Calculated properties

[Ni(CH₂N₅)₂(H₂O)₄]⁰(aq) (octahedral, triplet, ligand bound by 2 ring N; ligand, in any protonation state: 5-aminotetrazolate) was studied in B3LYP-D4/C-PCM with no outer waters, where its shortest bond length from Ni to the ligand's ring N equals 2.036 Å, its longest bond length from Ni to the ligand's ring N equals 2.054 Å, its shortest bond length from Ni to water equals 2.123 Å and its longest bond length from Ni to water equals 2.131 Å.